Simulation summary

Compound  Space group  Theory  G [GPa]  Modulus of elasticity [GPa]  ν  Density [g/cm^3]  Modulus of hydrostatic compression [GPa]  Universal elastic anisotropy (AU)  measured
Sr3Ca4Ag4  Immm  DFT (r2SCAN)  10.0  26.7  0.33  3.90  26.9  0.67  -
NbSbSn  Fmmm, no. 69  DFT (r2SCAN)  73.9  182  0.23  8.34  113  0.05  -
BiCTi2  Pmmn, no. 59  r²SCAN+rVV10  37.8  95.7  0.27  7.47  49.7  7.9  -
Y6Mg23Ga  Fm-3m  DFT (r2SCAN)  26.0  65.1  0.25  2.63  43.7  1.1  -
Ge3HfLa  P6_3/mmc, no. 194  DFT (r2SCAN)  62.2  154  0.23  8.12  95.9  0.05  -
PPtRu  F-43m, no. 216  DFT (r2SCAN)  97.3  259  0.33  12.6  255  2.3  -
Ba2ZrSe4  I4/mmm  r²SCAN+rVV10  26.0  67.0  0.29  5.18  53.2  0.74  -
BaGeS3  P2_1/c, no. 14  r²SCAN+rVV10  14.1  36.7  0.30  3.84  26.7  2.4  BaGeS3 (orthorhombic): density 3.83 g/cm³ (calculated from X-ray cell)